PBEsol+D3(BJ) gives a tellurium atom occupying a bismuth lattice site in K2Ca2SbBi (P4mm) (1 in every 4 substituted) (remark: doubtful: the moment doesn't fit the electron count, so bands are partly filled on this k-mesh) a cell spin magnetic moment of 0.775 μB and a maximum spin magnetic moment on a single atom of 0.023 μB.

LDA predicts that a neutral zinc-site vacancy in MgCd2ZnO4 (P1) (calculated in a cell of 32 atoms) has a cell spin magnetic moment of 1.978 μB and a maximum spin magnetic moment on a single atom of 0.338 μB.

r²SCAN+rVV10 gives a neutral germanium-site vacancy (next to 1 Ni, 3 Pt and 6 Ti) in Ti4Pt3NiGe4 (Amm2) (calculated in a cell of 24 atoms) (remark: doubtful) a cell spin magnetic moment of 0.281 μB and a maximum spin magnetic moment on a single atom of 0.077 μB.

r2SCAN gives a neutral H interstitial in PuO2 (Fm-3m) (24-atom cell) a cell spin magnetic moment of 33 μB and a maximum spin magnetic moment on a single atom of 4.205 μB.

vdW-DF2 gives an aluminum atom occupying a phosphorus lattice site (site 1 of 5) in BeP2 (C2/c) (1 in every 16 substituted) a cell spin magnetic moment of 0.002 μB and a maximum spin magnetic moment on a single atom of 0.000 μB.

r2SCAN predicts that a neutral fluorine-site vacancy (site 6 of 6) in BaVSnF6 (P1) (calculated in a cell of 27 atoms) has a cell spin magnetic moment of 8 μB and a maximum spin magnetic moment on a single atom of 2.408 μB.

LDA predicts that a chromium atom occupying a tellurium lattice site (3-fold site) in beta-As2Te3 (1 in every 21 substituted) (remark: doubtful: the moment doesn't fit the electron count, so bands are partly filled on this k-mesh) has a cell spin magnetic moment of 3.231 μB and a maximum spin magnetic moment on a single atom of 2.912 μB.

optB88-vdW gives Ba substituting for La in La2Sn2O7 (Fd-3m) (1 in 8) (remark: doubtful: the moment doesn't fit the electron count, so bands are partly filled on this k-mesh) a cell spin magnetic moment of 0.758 μB and a maximum spin magnetic moment on a single atom of 0.082 μB.